Computed values

Q: What does r2SCAN meta-GGA give for ScSb₂Se₃SBr in Cm?
A: The mean electronic relative permittivity is 8.818 and the long-wavelength refractive index (mean over directions) is 2.970.

Task: estimate the r2SCAN+D3(BJ) result for InGa₃Ge₄O₁₄ in R-3m.
Answer: mean electronic relative permittivity 4.367 and long-wavelength refractive index (mean over directions) 2.090

Task: estimate the GGA-PBEsol result for BaMgS₂ in Pnma.
Answer: mean electronic relative permittivity 5.005, mean lattice thermal conductivity at 300 K 2.394 W/(m K), mean lattice thermal conductivity at 300 K with a single isotope of each element 2.420 W/(m K) and long-wavelength refractive index (mean over directions) 2.237

Q: What does GGA-PBEsol give for Zn₂SnSe₄ in I-4 (at p = 6 GPa) (remark: doubtful)?
A: The mean electronic relative permittivity is 9.841 and the long-wavelength refractive index (mean over directions) is 3.137.